Computed values

With r²SCAN, we obtain for sodium rhodium plutonium sulfide (Na3RhPu3S8) (R-3m, no. 166) a heat of formation of -1.62 eV/atom. With r²SCAN, we obtain for RbKF2 (R-3m) a heat of formation of -2.89 eV/atom. With r²SCAN, we obtain for ScNiZn (Pnma) a heat of formation of -0.46 eV/atom. With r2SCAN+rVV10, we obtain for calcium actinium silver telluride (CaAcAgTe3) (P2_1/m, no. 11) a heat of formation of -1.47 eV/atom.